Computed values

Compound	Symmetry	Functional	μ₀M_spin [T]
cubic Laves phase ZrCo2	-	r2SCAN with spin–orbit coupling	0.56
FePd5Cu4	P4/mmm	r2SCAN with spin–orbit coupling	0.35
CaCo5Ge3	Cmcm	r2SCAN with spin–orbit coupling	0.51
CrNi14Sb	P4/mmm	r2SCAN with spin–orbit coupling	0.29